PBEsol gives a neutral S vacancy in Hg2STe (space group P63mc) (32-atom cell) a calculated gap between filled and empty levels of 0.000 eV.
PBEsol gives substitutional sulfur on the phosphorus site (S$_{\mathrm{P}}$) (next to 4 Ga) in monoclinic AlGa$_{3}$N$_{2}$P$_{2}$ (space group Pm, no. 6) (1 in 8) a calculated gap between filled and empty levels of 0.000 eV.